{"formula": "trigonal Ga6N2P3As", "sg": "P3m1, No. 156", "xc": "HISS", "computed band gap [eV]": 0.00}
{"formula": "Ti3Pt2NiGa3", "sg": "P-62m", "xc": "DFT (PBEsol)", "computed band gap [eV]": 0.00}
{"formula": "tetragonal ordered Rb0.5K0.5AuC2", "sg": "P-4m2, No. 115", "xc": "HSEsol", "computed band gap [eV]": 2.90}
{"formula": "rhombohedral Be2CdZn2S5 (beryllium cadmium zinc sulfide)", "sg": "R3m, No. 160", "case": "(11-20) biaxial strain, ε = +2%", "xc": "M06-SX", "computed band gap [eV]": 3.11}